{"formula": "Cs2SnICl5", "sg": "I4mm", "xc": "PET-OMat-S (machine-learned potential)", "bulk modulus [GPa]": 8}
{"formula": "InSb", "case": "(110)-oriented slab, approximately 9 Å thick", "xc": "hybrid DFT (HSE06)", "calculated band gap [eV]": 1.31}
{"formula": "W2SSe3", "sg": "P3m1", "case": "Sb substituting for Se (site 2 of 3), 1 in 12", "xc": "r2SCAN+D3(BJ)", "calculated widest gap near the Fermi level [eV]": 0.866, "calculated gap between filled and empty levels [eV]": 0.000}
{"formula": "Co3NiSi8", "sg": "Pm-3m", "case": "In substituting for Si, 1 in 16", "xc": "DFT (r2SCAN)", "density of states within about 0.4 eV of the Fermi level [states/eV per atom]": 0.292}
{"formula": "monoclinic HfZrBr4Cl4", "sg": "P2", "xc": "PBE+D3(BJ)", "remark": "doubtful", "hole mass (harmonic mean over directions) [m_e]": 1.637}
{"formula": "Sr2Cl2BrI", "sg": "R3m", "case": "(11-20) surface, 4.8 Å film", "xc": "revPBE+D3", "calculated smallest direct gap [eV]": 4.686}
{"formula": "monoclinic Pt3Se2Te4", "sg": "Cm", "xc": "r2SCAN+rVV10", "density of states within about 0.4 eV of the Fermi level [states/eV per atom]": 0.283}
{"formula": "monoclinic SnGeSiN4", "sg": "Pm", "case": "substitutional Sb on the Sn site (Sb(Sn)) (site 1 of 2), 1 of 4 replaced", "xc": "DFT (PBEsol)", "calculated widest gap near the Fermi level [eV]": 1.066, "calculated gap between filled and empty levels [eV]": 0.000}
{"formula": "WC-type NbN (11-20)", "case": "7.3 Å thin film", "experiment": "NbN (phase not stated): work function = 3.92 eV", "xc": "DFT (PBEsol)", "work function [eV]": 4.13}
{"formula": "monoclinic SnSSe", "sg": "C2/m", "xc": "PBE+D3(BJ)", "volume [Å³/atom]": 24.1}
{"formula": "cubic SrSe", "sg": "Fm-3m", "case": "neutral Se vacancy (V(Se)), 32-site supercell", "xc": "PBEsol+D3", "remark": "doubtful", "net spin moment of the cell [μB]": 0.000}
{"formula": "Y2C", "case": "(11-20)-oriented slab, approximately 7 Å thick", "xc": "DFT (PBEsol)", "density of states within about 0.2 eV of the Fermi level [states/eV per atom]": 0.915}
{"formula": "hexagonal NaIn2", "sg": "P6/mmm", "xc": "PET-OMat-S (machine-learned potential)", "formation energy [eV/atom]": -0.14}
{"formula": "MoS2", "case": "substitutional Bi on the Mo site (Bi(Mo)) in a sheet, 1 of 12 replaced", "xc": "DFT-LDA", "remark": "doubtful: it includes the strain energy of another functional's geometry", "substitution energy [eV]": 6.25}
{"formula": "hexagonal WTaS4", "sg": "P-6m2", "case": "neutral Ta antisite on the W site (Ta(W)), 24-site supercell", "xc": "DFT-LDA", "density of states within about 0.4 eV of the Fermi level [states/eV per atom]": 0.442}
{"formula": "trigonal Ga3AlAs2Sb2", "sg": "P3m1", "case": "neutral Sb vacancy (V(Sb)) (site 2 of 2), vs. pure elements, 32 atoms/cell", "xc": "MACE-MPA-0 (machine-learned potential)", "formation energy [eV]": 1.87}
{"formula": "cubic Sn4As3P", "sg": "Pm-3m", "case": "substitutional S on the As site (S(As)), 1 of 12 replaced", "xc": "DFT (PBE)", "density of states within about 0.4 eV of the Fermi level [states/eV per atom]": 0.346}
{"formula": "monoclinic MgAg2", "sg": "C2/m", "case": "neutral Ag vacancy (V(Ag)) (site 2 of 3), 36-site supercell", "xc": "DFT (PBE)", "density of states within about 0.4 eV of the Fermi level [states/eV per atom]": 0.319}
{"formula": "alpha-Co (0001)", "sg": "P63/mmc", "case": "4.0 Å thin film", "xc": "DFT (PBEsol)", "density of states within about 0.2 eV of the Fermi level [states/eV per atom]": 0.771, "spin polarisation near the Fermi level [%]": -58.96, "largest spin moment on one atom [μB]": 1.757}
{"formula": "monoclinic Ga5As4Sb (010)", "sg": "Cm", "case": "8.3 Å thin film", "xc": "DFT (PBE)", "surface energy [J/m2]": 0.51}
{"formula": "alpha-quartz SiO2 (0001)", "case": "7.3 Å thin film", "experiment": "SiO2 (amorphous): ionisation energy = 9.4 eV", "xc": "HSE06@PBE", "ionization potential [eV]": 9.87}
{"formula": "orthorhombic InBeN", "sg": "Cmce", "xc": "DFT (PBE)", "density of states within about 0.4 eV of the Fermi level [states/eV per atom]": 0.096}
{"formula": "tetragonal CaSrO4", "sg": "I422", "xc": "r2SCAN+D3(BJ)", "volume [Å³/atom]": 12.4}
{"formula": "NbWS2Se2", "sg": "Cm", "case": "sheet, 2 layers", "xc": "rev-vdW-DF2", "remark": "doubtful", "work function [eV]": 6.02}